r2SCAN+U+rVV10 gives pakhomovskyite (Co3(PO4)2·8H2O) a mean atomic volume of 7.9 Å³ per atom.
r2SCAN predicts that FeRh2Se4 (iron rhodium selenide) [C2/m] has a pressure coefficient dω/dp of the highest optical phonon of 2.6 cm-1/GPa, a Grueneisen coefficient of the highest-lying vibrational mode of 0.83, a minimum of −∂ln ω_i/∂ln V over modes with ω_i ≥ 50 cm-1 of -0.3 and a bulk modulus of 76 GPa.
r2SCAN+rVV10 gives CsSmSiS4 [P212121] (at T = 600 K) an intragranular κ_lat along the a axis (grain size 100 nm) of 0.50 W/(m·K), a lattice thermal conductivity along the b axis within a single 100 nm grain of 0.73 W/(m·K) and a c-axis lattice thermal conductivity of a single 100 nm grain of 0.29 W/(m·K).
r2SCAN+rVV10 predicts that Ba2GeSe4 [Ama2] has a root mean square displacement (RMSD) of Se along the crystallographic a axis at 298 K of 0.129 Å, a Se rms displacement from equilibrium along b, ⟨u_b²⟩^(1/2), at 298 K of 0.137 Å and a root mean square atomic displacement (Se, ∥ c, 298 K) of 0.131 Å.